r2SCAN meta-GGA gives an ordered alloy with Re on 1 of 16 Ru sites in Ru (space group P63/mmc) (neutral Ru15Re cell of symmetry P-6m2, in tension along [0001], other stresses relaxed) a strain energy (at 10.5% tensile strain) of 225.4 meV/atom, a strain energy (at 11.1% tensile strain) of 245.4 meV/atom, a strain energy (at 11.4% tensile strain) of 258.6 meV/atom, a strain energy (at 11.8% tensile strain) of 271.2 meV/atom, a strain energy (at 12.5% tensile strain) of 296.5 meV/atom and a strain energy (at 15% tensile strain) of 381.1 meV/atom.